Computed values

r2SCAN on r2SCAN+rVV10 geometries run on hydroxylated monoclinic HfO2(-111), with 2.3 terminal OH and 2.3 bridging OH per nm², O atom (bonded to C and Si, and to Hf of the surface) of intact adsorbed (3-aminopropyl)triethoxysilane, coverage 0.76 per nm² (remark: partly dissociated, with a bond stretched by over 18%; a bond of the surface opens) finished: Bader charge of O (ground state) = -1.30 e, Bader charge of O (with the core hole, counting its charge) = -0.77 e, adsorbate's gain of Bader electrons with the core hole (which overstates the charge transfer) = 0.20
r2SCAN on r2SCAN+rVV10 geometries run on Al₂O₃ (amorphous, 7.2 surface OH per nm²), surface O atom (bonded to 2 Al; 4.9 Å below the adsorbate-free surface's top heavy atom) beside reacted Hf(NEtMe)4 (turned into C12H33HfN4 (with H from the slab, on O)), adsorbed at a surface density of 0.45 × 10¹⁴ per cm² (remark: one small patch, and a learned potential made the glass; the surface is metastable, as it has a lower form; other products may be lower) finished: Bader charge of O (ground state) = -1.64 e, Bader charge of O (with the core hole, counting its charge) = -0.91 e
r2SCAN on r2SCAN+rVV10 geometries run on amorphous SiO₂ with 4.1 Si-CH₃ groups/nm², O atom (bonded to C and Hf; one of 3 alike) of intact adsorbed Hf(OMe)4, adsorbed at a surface density of 0.69 × 10¹⁴ per cm² (remark: one small patch, and a learned potential made the glass) finished: Bader charge of O (ground state) = -1.23 e, Bader charge of O (with the core hole, counting its charge) = -0.70 e, adsorbate's gain of Bader electrons with the core hole (which overstates the charge transfer) = 0.10, range of the initial-state O 1s shifts over the like atoms (highest less lowest) = 0.28 eV
r2SCAN on r2SCAN+rVV10 geometries run on Ru(0001) with 1 ML of H in fcc sites, O atom (bonded to Ru, and to Ru of the surface; one of 2 alike) of intact adsorbed RuO4, adsorbed at a surface density of 0.99 × 10¹⁴ per cm² (remark: at best metastable, as a reacted form is lower) finished: Bader charge of O (ground state) = -0.75 e, Bader charge of O (with the core hole, counting its charge) = -0.59 e, adsorbate's gain of Bader electrons with the core hole (which overstates the charge transfer) = 0.86
r2SCAN on r2SCAN+rVV10 geometries run on hydroxylated m-ZrO₂(1̄11) at a bridging OH coverage of 4.5 nm⁻², surface O atom (bonded to H and Zr, and to Cl of the adsorbate; 0.8 Å above the adsorbate-free surface's top heavy atom) beside reacted ClF3 (split into ClF (on O) and 2 × F (on Zr)), adsorbed at a surface density of 0.75 × 10¹⁴ per cm² (remark: other products may be lower; less sure, as electrons probably drifted into a level that the hole pulls down) finished: Bader charge of O (with the core hole, counting its charge) = -0.69 e
DFT (r2SCAN) run on indium gallium zinc oxide (P2/m), Oᵢ-Mg(Zn) associate, Ga and Zn ordered in rows, charge -2, atom: O with 1 Ga at 1.87 Å, 2 Zn at 1.96 to 2.16 Å, 1 Mg at 2.14 Å and 1 O at 2.39 Å, part of the defect finished: Bader charge of O (ground state) = -1.33 e
DFT (r2SCAN) run on rhombohedral LaAlO3 (R-3c), vacancy of La, charge -3, atom: O with 2 Al at 1.86 to 1.87 Å and 3 La at 2.59 to 2.66 Å, 2.7 Å from the defect finished: Bader charge of O (ground state) = -1.56 e, change in the Bader charge of O (from the perfect crystal) = -0.01 e
DFT (r2SCAN) run on TiN(001)/HfO₂(010)/TiN(001) heterostructure with HfO₂ in the monoclinic phase, O atom (bonded to 2 Hf at 1.95 to 1.97 Å with an angle of 108°; 2.7 Å from the defect's centre; 4.3 Å into the monoclinic HfO2(010) from the electrode's outer plane) at interstitial O (2.1 Å into the monoclinic HfO2(010) from the electrode's outer plane) in a stack (remark: one small model of the interface; the stack has a lower, rebuilt form; includes a wider rearrangement of the stack; atoms move off their sites) finished: Bader charge of O (ground state) = -1.24 e, gain of electrons on the atom with a core hole (in the bands within about 1 eV of the Fermi level) = 0.00
r2SCAN on r2SCAN+rVV10 geometries run on Si(100)-(2×1) with every dimer capped by one OH and one H, the OH groups aligned on one side of the row, surface O atom (bonded to Si, and to Hf of the adsorbate; level with the adsorbate-free surface's top heavy atom) beside the adsorbed product of the step O-H* + HfCl4 → O-HfCl3* + HCl, adsorbed at a surface density of 0.85 × 10¹⁴ per cm² (remark: the product may have lower forms) finished: Bader charge of O (ground state) = -1.44 e, Bader charge of O (with the core hole, counting its charge) = -0.85 e
r2SCAN on r2SCAN+rVV10 geometries run on Mo(110) surface with a 1/2 ML (2×1) oxygen overlayer in threefold sites, O atom (bonded to C; O-C 1.15 Å; one of 3 alike) of intact adsorbed W(CO)6, adsorbed at a surface density of 0.89 × 10¹⁴ per cm² (remark: at best metastable, as a reacted form is lower) finished: Bader charge of O (ground state) = -1.13 e, range of the initial-state O 1s shifts over the like atoms (highest less lowest) = 0.06 eV
DFT (r2SCAN) run on rutile germanium oxide (P4₂/mnm), Zn(Ge), charge -2, atom: O with 2 Ge at 1.81 Å and 1 Zn at 2.00 Å, 2.0 Å from the defect finished: Bader charge of O (ground state) = -1.31 e, change in the Bader charge of O (from the perfect crystal) = -0.02 e